DFT results

According to LDA, the point defect Ta_Ti in Mg2TiGeO6 [R3] (1 out of 4) (remark: doubtful) has a substitution energy of 1.88 eV.

According to PBE, the point defect Pb_Ba in scheelite-type BaWO4 (1 out of 4) has a substitution energy of 4.46 eV.

At the LDA level, the point defect Sb_Sn in α-SnO [P4/nmm] (1 out of 16) (remark: doubtful: it includes the strain energy of another functional's geometry) shows a substitution energy of 1.10 eV.

According to PW91, the point defect Sb_Mo in TaMoS2Se2 [P-6m2] (1 in every 4, with -3% equibiaxial strain parallel to (0001) in the ordered crystal's frame) (remark: doubtful: it includes the strain energy of another functional's geometry) has a substitution energy of 5.89 eV.

According to rev-vdW-DF2, the point defect Pb_Al (site 2 of 2) in Al3In [I4/mmm] (1 out of 24) has a substitution energy of 0.70 eV.

At the PET-OMat-S (machine-learned potential) level, the point defect As_S in Cd2SSe [P4/nmm] (1 out of 8) (remark: doubtful: it includes the strain energy of another functional's geometry) shows a substitution energy of 1.73 eV.

According to PBEsol, the point defect P_O (site 7 of 8) in MgZn7O8 [P3m1] (1 out of 24) has a substitution energy of 4.71 eV.

At the PBE level, Bi substituting for Ge (3-fold site) in GeSiCSn [R3m] (1 in 8) shows a substitution energy of 1.29 eV.

According to r2SCAN, Br substituting for S in Zn2SSe [P-4m2] (1 in 8) (remark: doubtful) has a substitution energy of 2.07 eV.

According to PET-MAD-S 1.6 (machine-learned potential), Bi substituting for Te (site 2 of 3) in Pt4Te7S [P3] (1 in 21) (remark: doubtful: it includes the strain energy of another functional's geometry) has a substitution energy of 0.02 eV.

According to PBE, the point defect Sn_Zr in ZrHg3 [Pm-3m] (1 out of 8) (remark: doubtful: it includes the strain energy of another functional's geometry) has a substitution energy of 1.52 eV.

According to MACE-MPA-0 (machine-learned potential), the point defect Zn_Ni (3-fold site) in Fe3Ni20B6 [Fm-3m] (1 out of 20) has a substitution energy of 0.61 eV.

At the PBEsol level, the point defect Au_Ir in TaIrSi [Pnma] (1 out of 8) shows a substitution energy of 2.05 eV.

According to PBEsol, V substituting for Mo in TiMoAl6 [C2/m] (1 in 6) has a substitution energy of 0.13 eV.

According to PBE, Si substituting for P in B2NP [P3m1] (1 in 9) has a substitution energy of 1.57 eV.

According to PBEsol, the point defect Pb_In in InGaAl2Sb4 [P1] (1 out of 4) (remark: doubtful) has a substitution energy of 0.92 eV.

According to rev-vdW-DF2, the point defect Ta_Ti (site 2 of 2) in Ti3VSi8 [C222] (1 out of 6) (remark: doubtful: it includes the strain energy of another functional's geometry) has a substitution energy of 0.34 eV.

At the PET-MAD-S 1.6 (machine-learned potential) level, a vanadium atom occupying a molybdenum lattice site in W2MoN3 [Cm] (1 out of 6) shows a substitution energy of -2.08 eV.

According to PET-OMAD-S (machine-learned potential), Ta substituting for Nb in NbMoB4 [P6/mmm] (1 in 4) has a substitution energy of 0.14 eV.

At the PBE+D3(BJ) level, the point defect Sb_Se in Ga2SeS [P-6m2] (1 out of 8) shows a substitution energy of 2.14 eV.

According to PET-OMat-S (machine-learned potential), a vanadium atom occupying a niobium lattice site in Ta2NbSi6 [C222] (1 out of 4) has a substitution energy of 0.36 eV.

At the LDA level, the point defect Bi_Te in Be4Te3Se [P-43m] (1 out of 12) (remark: doubtful: it includes the strain energy of another functional's geometry) shows a substitution energy of 2.30 eV.

According to r2SCAN, the point defect Bi_Te in CdHg3Se2Te2 [Cmm2] (1 out of 8) (remark: doubtful: it includes the strain energy of another functional's geometry) has a substitution energy of 1.44 eV.

According to LDA, the point defect Bi_Ge in Si2CGe [P3m1] (1 out of 9) (remark: doubtful: it includes the strain energy of another functional's geometry) has a substitution energy of 2.54 eV.